Simulation summary

monoclinic In4Ga3AlP8 (Pm, no. 6), neutral V_In defect (site 1 of 4), 32-atom supercell, elemental reference states | GGA-PBEsol (remark: doubtful) | E_form 3.7 eV
rhombohedral Zn2GeO4 (R-3, no. 148), Cu_Zn defect (site 1 of 2), site fraction 1/12 | r²SCAN | substitutional energy 2.5 eV
monoclinic SnSbTe3 (P2_1/m, no. 11), freestanding sheet, 2 ML | r2SCAN+SOC | E_vac − EF 4.9 eV
hexagonal Be2Hf(11-20) (P6/mmm, no. 191), 3.8 Å thick layer | r2SCAN+SOC (remark: doubtful: it includes the strain energy of another functional's geometry) | specific surface energy 2.5 J/m^2
trigonal Pt2Al3 (P-3m1, no. 164), Hf_Al defect (6-fold site), site fraction 1/18 | HSE | substitutional energy 1.0 eV
MgCdHgTe3 (P-4m2), Mn substituting for Cd, 1 in 4 | r²SCAN | lattice constant a 4.619 Å | cell parameter along the c axis 19.41 Å | avg. dopant–NN distance (4 neighbors) 2.745 Å | relative change in volume per atom -0.929 %
KBaSb (P63/mmc), (11-20) surface, 6.0 Å film | HSE | theoretical Eg 0.5 eV
trigonal MgBeZn2Te4(11-20) (P3m1, no. 156), 8.5 Å thick layer | HISS (remark: doubtful: it includes the strain energy of another functional's geometry) | specific surface energy 0.3 J/m^2